Compound, Space group, Case, Method, Remark, Result
Cr at the Ru(0001)/O-terminated α-quartz SiO2(0001) coincidence interface, -, "solute occupying an Ru site 0.7 Å from the interface plane, one per 0.82 nm², surface cells matched 13:4, rotated by 13.9°, SiO2 strained -0.9% and -0.9%", r2SCAN, "not checked against measurements; an idealized interface, with no sites tried inside the SiO2", segregation energy ΔE_seg from a bulk Ru substitutional site (negative if bound) -1.35 eV
SiHCl3 adsorbed on Si-terminated PtSi(011) (axes b < a < c) precovered with 17.7 Pt per nm², -, simulation cell of 1.58 nm² in the surface plane, RPBE//rev-vdW-DF2, the same calculation in rev-vdW-DF2 missed its lab check on clean surfaces; an adsorbed state may be short-lived; it may split as it lands, adsorbate binding energy (negative = attractive) 0.31 eV
amorphous InGaZnO_x (In/Ga/Zn molar ratio 1/4/1), -, "Ga atom (bonded to 4 O; 2.57 Å from the defect) at interstitial H (charge -1; as a hydroxyl; nearest metals Zn at 2.4 Å, Ga at 2.5 Å, Zn at 2.6 Å, Ga at 2.6 Å and In at 3.1 Å)", r2SCAN, "not checked against measurements; a learned potential made the glass; metals trap two of the electrons, and in HSE06 such forms are almost never as stable as charge +1; includes a lasting rearrangement of the glass; without the cell's charged background, about 0.2 eV higher per unit of positive charge; with the core hole its sign may differ", initial-state Ga 1s core-level shift (CLS) from the mean Ga binding energy in the defect-free film -0.24 eV; initial-state gallium 1s core-electron binding energy minus that of the same atom without the defect 0.22 eV
interstitial C near the interface of SiO2 on 4H-SiC(11-20), -, "2.5 Å into the amorphous SiO2 from interface 2, bonded to 2 O + 1 Si at charge +2, bonded to 2 O + 1 Si at charge -2", HSE06, one site in one model; includes a wider rearrangement of the stack; its rebonding leaves an atom further out short of a bond; this method missed its lab check, U_eff (q = -1) 0.31 eV
amorphous InGaZnO_x (In/Ga/Zn molar ratio 3/1/1), -, "O atom (bonded to 1 In and 2 Ga; 2.83 Å from the defect) at an O vacancy (charge +2; the missing O was bonded to 3 In and 1 Zn; nearest metals Zn at 2.1 Å, In at 2.3 Å, In at 2.4 Å, In at 2.6 Å and Ga at 3.8 Å)", LAK on r2SCAN geometries, such values missed their lab check; a learned potential made the glass, C_Q(¹⁷O) 3.35 MHz
atomic Cl adsorbed on Si-terminated tetragonal MoSi2(112) precovered with 1.8 C6H6 per nm², -, 1.65 nm² cell, r2SCAN+rVV10//rev-vdW-DF2, the same calculation in rev-vdW-DF2 missed its lab check on clean surfaces; an adsorbed state may be short-lived, adsorbate binding energy (negative = attractive) -3.73 eV
sinoite (disilicon dinitride oxide), -, "Ni at the Si position (NiSi), charge +1, spin 5/2, about C1 symmetry, nucleus: N with 2 Si at 1.75 Å and 1 Ni at 1.85 Å, 1.85 Å from the atom with the most spin", HSE06, -, principal component of A(¹⁴N) with the smallest absolute value 2.92 MHz; intermediate-magnitude principal value of the ¹⁴N hyperfine tensor 7.26 MHz; largest-magnitude principal value of the ¹⁴N hyperfine tensor 21.5 MHz; core-polarization contribution to the ¹⁴N isotropic hyperfine coupling constant -7.24 MHz
α-alumina, No. 167, "C at the O position neighboring interstitial Cu (C_O–Cu_i), charge 0, spin 1/2, about C1 symmetry, nucleus: O with 4 Al at 1.88 to 2.14 Å and 1 Cu at 2.10 Å, 2.1 Å from the atom with the most spin", r2SCAN on HSE06 geometries, in a test radical the isotropic part was over 25% off the all-electron value, a_iso(¹⁷O) -17.7 MHz; ¹⁷O anisotropic hfi parameter (A∥ − a)/2 -5.72 MHz
reaction chd* → cyclo[CH2CHCHCHCHCH]* + H* on Rh(111) precovered with 1.9 (MeCp) per nm², -, "1.57 nm² cell, chd: 1,3-cyclohexadiene", harmonic transition-state theory on r2SCAN+rVV10//rev-vdW-DF2, "the same calculation in rev-vdW-DF2 missed its lab check on clean surfaces' barriers; the saddle is mainly another motion than the bond's breaking; the slab's lower magnetic state isn't used; may be too fast, as any rise to the separated fragments isn't counted", log10(k_f/s⁻¹) at 200 °C 9.3; log10(k_f/s⁻¹) at 300 °C 9.9; log10(k_f/s⁻¹) at 400 °C 10.4
AlN (aluminum nitride), -, "Ge at the Al position neighboring Sc at the Al position (GeAl–ScAl), charge 0, spin 1/2, about C1 symmetry, nucleus: Al with 4 N at 1.88 to 1.89 Å, 3.17 Å from the atom with the most spin", HSE06, this charge is never the stable one; the isotropic part lacks core polarization, smallest-magnitude principal component of A(²⁷Al) 29.8 MHz; intermediate-magnitude principal value of the ²⁷Al hyperfine tensor 29.9 MHz; ²⁷Al principal hyperfine constant A_ii (largest in magnitude) 36.0 MHz
"MFM capacitor at V = 0 (film: Pca21 Hf0.5Zr0.5O2 (001), both electrodes: TiC (111) with Ti termination)", -, "8 cation planes thick, ordered alloy, rock-salt TiC strained to fit the film, abrupt single-domain model, polarization counted from cubic fluorite, polarized from bottom to top, with one O moved from the film's outermost layer into the electrode at the top interface, one per 79 Å², neutral cell", PBEsol on r2SCAN+rVV10 geometries, the same calculation in r2SCAN+rVV10 missed its lab check; an electrode reconstructed; the defect may be spread over several sites; the film became distorted at an interface, energy cost of moving the O atom from the film into the electrode 0.40 eV
"reconstructed clean monoclinic HfO2(001) in which each replaced O then gave way to 2 F, at 11.4 per nm²", -, "recoil ejection of HfF from the surface, single trajectory, E_recoil = 20.23 eV, HfF with its bridging ligands kicked collectively along the outward normal, 2 Hf–O + 4 Hf–F + 1 F–Hf bonds to the surface, Hf depth 1.22 Å below the top atom, cell area 1.06 nm², 0 K, leaving fragment = kicked atoms + ligands still attached − any lost", r2SCAN molecular dynamics, "may be off, as the trajectory didn't conserve energy well", "fragment magnetic moment from atomic-sphere integration, t = 13.36 fs 0.00 Bohr magnetons; fragment magnetic moment from atomic-sphere integration, t = 24.59 fs 0.00 Bohr magnetons; fragment magnetic moment from atomic-sphere integration, t = 39.11 fs 0.00 Bohr magnetons; fragment magnetic moment from atomic-sphere integration, t = 55.69 fs 0.00 Bohr magnetons; fragment magnetic moment from atomic-sphere integration, t = 76.81 fs 0.00 Bohr magnetons; fragment magnetic moment from atomic-sphere integration, t = 101.27 fs 0.00 Bohr magnetons"
clean (111) face of Y2O3 in the bixbyite structure, -, "etch step *Y + *OH + HCl(g) → *Y-Cl + H2O(g) (HCl turning OH into H2O; once the site has reacted with 1 HCl), periodic slab with a lateral area of 1.94 nm²", r2SCAN+rVV10, -, zero-point vibrational energy (ZPVE) correction to the barrier height from the adsorbed state -0.01 eV; ΔZPE (separated reactants → TS) 0.03 eV; ΔZPE for reactant adsorption 0.04 eV; zero-point contribution to ΔE_rxn from separated reactants to separated products 0.07 eV
"SiI3* → SiI2* + I* on C49 TiSi2(021) (Si-terminated, a < c < b setting)", -, -, optB88-vdW//rev-vdW-DF2, not checked against measurements; the surface itself rearranges; an adsorbate has partly split, "reaction energy relative to isolated adsorbed species, without coadsorbate interactions -0.56 eV"
gaseous Pt(MeCp)HMe, -, name: hydrido(methyl)(methylcyclopentadienyl)platinum, ωB97M-V//ωB97X-D3(BJ), not checked against measurements, adiabatic electron affinity 1.56 eV
clean (110) surface of GaP, -, "etch step *PH + HF(g) → F (on 1 Ga) + *PH-H (HF splitting its H-F bond; once the site has reacted with 1 HF), lateral cell area of 1.25 nm²", rev-vdW-DF2//r2SCAN+rVV10, not checked against measurements; other bonds change too, "energy of reaction ΔE_r for the same dissociation to the most energetically favorable product found (referenced to separated reactants, bonding not necessarily as written) -0.60 eV"